According to PET-OMAD, harmonic, on a structure that the potential relaxed and DFT didn't, 3C-AlN has a zone-center transverse-optic mode frequency ω_TO of 647 1/cm. When it is measured, the zone-centre TO phonon is 655 cm⁻¹ (zincblende). According to HSE06, rock salt AgF has a zone-center transverse-optic mode frequency ω_TO of 158 1/cm. When AgF (Fm-3m) is measured, the zone-centre TO phonon is 176 cm⁻¹ (low temperature).